| Compound | Symmetry | System | Theory | Remark | Result |
|---|---|---|---|---|---|
| cubic perovskite NbBaO<sub>3</sub> | Pm-3m | +1.5% [110] uniaxial strain, lateral dimensions fixed | DFT (PBE) | - | density of states within about 0.2 eV of the Fermi level 0.264 states/eV per atom; energy relative to the unstrained cell 2.725 meV/atom; uniaxial stress, positive in tension 4.043 GPa |
| MoHf<sub>3</sub>C<sub>4</sub> | R-3m | biaxial ε<sub>∥</sub> = +2.25%, (0001) plane | rev-vdW-DF2 | - | density of states within about 0.2 eV of the Fermi level 0.212 states/eV per atom |
| Pt<sub>2</sub>Si (diplatinum silicide) | I4/mmm | uniaxial strain ε = +1.2% along [100] | DFT (PBE) | - | density of states within about 0.2 eV of the Fermi level 0.257 states/eV per atom; mean Fermi velocity 10.26 10⁵ m/s |
| AlC<sub>2</sub>N | Pmm2 | - | DFT (PBE) | - | density of states within about 0.2 eV of the Fermi level 0.088 states/eV per atom |
| Ge<sub>2</sub>Ga<sub>2</sub>Te<sub>5</sub> | P-3m1 | - | r²SCAN+rVV10 | - | density of states within about 0.2 eV of the Fermi level 0.339 states/eV per atom |
| TiTe2 | - | sheet | DFT (PBE) | - | density of states within about 0.2 eV of the Fermi level 0.480 states/eV per atom |
| B2 MgLi | Pm-3m | - | DFT (PBE) | - | density of states within about 0.2 eV of the Fermi level 0.413 states/eV per atom; mean Fermi velocity 8.966 10⁵ m/s |
| MoTiS<sub>4</sub> | P-6m2 | biaxial ε<sub>∥</sub> = +3%, (0001) plane | r²SCAN+rVV10 | doubtful | density of states within about 0.2 eV of the Fermi level 0.201 states/eV per atom |
| Ti<sub>4</sub>ZrN<sub>5</sub> | R-3m | biaxial ε<sub>∥</sub> = +1.6%, (0001) plane | r2SCAN meta-GGA | - | density of states within about 0.2 eV of the Fermi level 0.386 states/eV per atom |
| Cr<sub>2</sub>TiGe<sub>6</sub> | C222 | biaxial ε<sub>∥</sub> = -3%, (001) plane | DFT (PBEsol) | doubtful | density of states within about 0.2 eV of the Fermi level 0.319 states/eV per atom; spin polarisation near the Fermi level -33.03 % |
| Cr<sub>2</sub>Nb<sub>2</sub>CN | P4mm | - | DFT (PBEsol) | - | density of states within about 0.2 eV of the Fermi level 0.405 states/eV per atom |
| InLi<sub>3</sub> | Fm-3m | uniaxial strain ε = +3% along [110] | DFT (PBE) | - | density of states within about 0.2 eV of the Fermi level 0.406 states/eV per atom; mean Fermi velocity 8.354 10⁵ m/s; energy relative to the unstrained cell 1.698 meV/atom; uniaxial stress, positive in tension 1.153 GPa |